hafnium niobium nitride (HfNb2N3) [P-3m1, no. 164], at 7.5 GPa | PET-OMAD-S (machine-learned potential) | atomic volume: 10.5 Å³ per atom
ordered SrZr0.5Ti0.5O3 [I4/m, no. 87], at 2 GPa | r²SCAN+rVV10 | atomic volume: 12.7 Å³ per atom